Calculated properties

When monoclinic YbCu₂Mo₃O₁₂ in P2₁/m is calculated with r2SCAN+U, the magnetisation is 0.096 T and the spin polarisation at Fermi level is -100 %.

We ran r2SCAN meta-GGA on triclinic PdAm(IO₃)₄ in P1 and found that its magnetisation is 0.28 T.

We ran r2SCAN+U on monoclinic InTiF₄ in C2/c and found that its magnetisation is 0.13 T.

When tetragonal Mn₄Ni₁₅Zn in P4/mmm is calculated with r2SCAN meta-GGA, the magnetisation is 1.22 T and the spin polarisation at Fermi level is -38 %.